the barium vanadium oxide BaV$_{6}$O$_{11}$ [P6$_{3}$/mmc, no. 194] was studied in optB88-vdW, where its site-resolved spin magnetic moment of V equals 1.31 μB.
cubic BaTiO$_{3}$ was studied in vdW-DF-cx, where its ΔE$_{f}$ equals -3.3 eV atom⁻¹. In experiments on BaTiO3 (P4mm), the formation enthalpy is -397.6 kcal/mol, or -3.448 eV/atom (298 K).